Compound, System, Functional, Remark, Result
amorphous oxide with a metal composition of In:Ga:Zn = 3:1:2, "O atom (bonded to 3 In and 1 Ga; 3.95 Å from the defect) at an O vacancy holding one H (charge -1; as H on metal; the missing O was bonded to 2 In and 2 Zn; nearest metals In at 1.3 Å, In at 1.7 Å, In at 2.8 Å, Zn at 3.8 Å and Ga at 3.8 Å)", HSE06 on r²SCAN geometries, "such values missed their lab check; a learned potential made the glass; metals trap two of the electrons, and in HSE06 such forms are almost never as stable as charge +1", electric quadrupole coupling constant C_Q of the O-17 nucleus -1.99 MHz
"a-InGaZnO₄ (low density, 4.75 g/cc)", "O atom (bonded to 2 Ga and 1 Zn; 3.83 Å from the defect) at interstitial H (charge -1; as a hydroxyl; nearest metals Ga at 2.3 Å, Zn at 2.5 Å, Ga at 2.7 Å, Ga at 2.8 Å and Zn at 3.0 Å)", LAK on r²SCAN geometries, "such values missed their lab check; a learned potential made the glass; it may ionize in a larger cell; metals trap two of the electrons, and in HSE06 such forms are almost never as stable as charge +1; includes a lasting rearrangement of the glass", electric quadrupole coupling constant C_Q of the O-17 nucleus 5.08 MHz
amorphous oxide with a metal composition of In:Ga:Zn = 4:1:1, "O atom (bonded to 2 In and 1 Ga at 1.83 to 2.21 Å), quenched structure 1, no defects", DFT-r2SCAN, such values missed their lab check; a learned potential made the glass, electric quadrupole coupling constant C_Q of the O-17 nucleus 4.92 MHz; EFG tensor asymmetry 0.41
amorphous oxide with a metal composition of In:Ga:Zn = 1:1:2, "O atom (neighbours Zn at 2.03 Å (which has 3 O), In at 2.11 Å (4 O), In at 2.19 Å (6 O), In at 2.25 Å (6 O); 2.56 Å from the defect) at interstitial H (charge -1; as H on metal; nearest metals Zn at 1.7 Å, In at 2.0 Å, Zn at 2.5 Å, Ga at 3.1 Å and Zn at 3.1 Å)", DFT-r2SCAN, such values missed their lab check; a learned potential made the glass; usually not the lowest form at this charge, electric quadrupole coupling constant C_Q of the O-17 nucleus 1.69 MHz; EFG tensor asymmetry 0.54